Simulation summary

According to GGA-PBEsol, the band of the bend of OH bonded to two Zr (mixed with the antisymmetric Zr-O stretch of OH bonded to two Zr; the 4th highest in wavenumber of 4 such; one mode per cell) at the reacting site after the step O-H* + HfCl4 → O-HfCl3* + HCl on hydroxylated m-ZrO2(001) with 7.5 bridging OH/nm² (1.1 nm² cell) (remark: such values missed their lab check in r2SCAN+rVV10; the product may have lower forms; less sure, as it couples to atoms that were held) has an ω_harm of 409 cm-1. According to rev-vdW-DF2, Au_4/ML-MoTe2 (ML = monolayer) (unreacted with the surface) (remark: the same calculation in r2SCAN+rVV10 missed its lab check; the flat form isn't level) has a total energy difference, heaped or upright configuration minus flat-lying configuration of -0.29 eV. According to r²SCAN, (0001) cleavage with Al replacing Ru atoms at the fracture plane in Ru (ruthenium) [#194] (7.9 Al per nm² or 1 per 2 primitive cells of the plane, neutral cell, cut between atomic planes 2.13 Å apart) (remark: this method missed its lab check; r2SCAN probably overstates the clean faces' magnetism) has a relaxed ΔW_sep per Al atom (bulk-to-surface E_seg, negative if embrittling) of -0.81 eV and a change in relaxed work of separation ΔW_sep/W_sep,0 relative to the pure crystal of -17.8 %. At the transition-state theory on HSE06-D3(BJ)//r2SCAN+rVV10 with a ωB97M-V cluster correction level, the reaction O-H* + ScCp3 → O-Sc(C5H5)2* + CpH (first ligand exchange) on α-cristobalite SiO2(101) with a single-silanol surface concentration of 4.9 × 10¹⁴ cm⁻² (1.63 nm² cell) (remark: r2SCAN+rVV10 missed its lab check on barriers) shows a base-10 log of the elementary-step rate constant, in s⁻¹, from the adsorbed initial state at 100 °C of 8.5, a base-10 log of the elementary-step rate constant, in s⁻¹, from the adsorbed initial state at 200 °C of 9.4, a base-10 log of the elementary-step rate constant, in s⁻¹, from the adsorbed initial state at 300 °C of 10.0 and a base-10 log of the elementary-step rate constant, in s⁻¹, from the adsorbed initial state at 400 °C of 10.4. At the HSE06 (relaxed in HSE06) level, a substitutional fluorine impurity (F_O) in amorphous In-Ga-Zn-O of composition In:Ga:Zn = 4:2:3 (at an O site originally bonded to Ga at 1.83 Å, Zn at 2.03 Å, In at 2.18 Å) (remark: a learned potential made the glass; not checked against measurements; one site in one model) shows a Fermi level, counted upwards from the conduction band minimum, at which the ion takes two electrons and parts into a neutral O vacancy and a distant ion (charge +1) of 0.74 eV. At the rev-vdW-DF2 level, adsorbed MoO2Br2 on Si-terminated Mo3Si(110) carrying 5.9 pre-adsorbed I per nm² (1.35 nm² cell) (remark: this method missed its lab check on clean surfaces; the layer rearranges into a higher form than its reference, and a lower one may exist) shows an adsorption energy E_ads (negative = bound) of -0.71 eV. At the G0W0@ωB97X-D3(BJ)//ωB97X-D3(BJ) level, gaseous AlF3(NHMe2) (name: (dimethylamine)trifluoroaluminium) (remark: not checked against measurements) shows a binding energy of occupied level 14, counted from the highest, with levels of like energy grouped of 18.8 eV, a binding energy of occupied level 15, counted from the highest, with levels of like energy grouped of 22.9 eV, a binding energy of occupied level 16, counted from the highest, with levels of like energy grouped of 24.6 eV, a binding energy of occupied level 17, counted from the highest, with levels of like energy grouped of 30.5 eV and a binding energy of occupied level 18, counted from the highest, with levels of like energy grouped of 35.5 eV. At the HSE06 level, N on O's site in amorphous In-Zn oxide (In:Zn = 1:2) (at an O site originally bonded to Zn at 2.00 Å, In at 2.08 Å, Zn at 2.09 Å, In at 2.09 Å) (remark: a learned potential made the glass; not checked against measurements, and a related check on crystals missed; a single hole may be bound too weakly; one site in one model; may include the glass's own relaxation; includes a lasting rearrangement of the glass) shows a (1+/0) thermodynamic transition level below the conduction band edge of -0.33 eV and a (1+/0) thermodynamic transition level above the valence band edge of 2.43 eV. At the PBEsol on HSE06 geometries level, As on N's site next to Fe on Ga's site in wurtzite GaN [P63mc] (charge -1, spin 2, about C1 symmetry, nucleus: Ga with 4 N at 1.91 to 1.96 Å, 3.15 Å from the atom with the most spin, mean of 2 alike) (remark: the isotropic part lacks core polarization) shows an isotropic hf interaction constant a of ⁶⁹Ga of 20.1 MHz and a ⁶⁹Ga anisotropic hyperfine parameter b (A∥ = a + 2b) of 0.98 MHz. At the r2SCAN+rVV10 level, the etch reaction MnCl2(s) + PF3(g) → MnCl2(PF3)(g) of periodic bulk crystal of MnCl2 [R-3m] shows a ΔE_overall per atom removed of 1.93 eV. At the r2SCAN on HSE06 geometries level, a pair made of calcium replacing gallium and hafnium replacing gallium (CaGa–HfGa) in beta-gallium(III) oxide (charge +1, spin 1/2, on the Ga site with 6 O at a mean 2.00 Å and the Ga site with 6 O at a mean 2.00 Å, about C1 symmetry, nucleus: O with 2 Ga at 1.91 to 2.07 Å and 1 Ca at 2.29 Å, with the most spin) shows a ¹⁷O nuclear quadrupole coupling e²Qq/h of -11.3 MHz and a spin density integrated over the atom's Voronoi cell of 0.707 electrons. At the r2SCAN+rVV10 level, the reaction N-H* + SiH3(NiPr2) → N-SiH3* + HNiPr2 (first ligand exchange) on NH2/H-terminated Si(100)-(2×1) (one of each per dimer, all NH2 on the same side of the dimer row) (1.18 nm² cell) shows a zero-point energy correction to the activation barrier from the adsorbed state of 0.02 eV, a ZPE contribution to the barrier height measured from the separated reactants of 0.05 eV, a ZPE correction to E_ads (before reaction) of 0.03 eV and a ZPE correction to the reaction energy from separated reactants to separated products of 0.03 eV.